Calculated properties

rSCAN run on In2PAs [P-4m2] (remark: without LO-TO splitting) finished: highest phonon wavenumber at q = 0 (without LO–TO splitting) = 294 cm⁻¹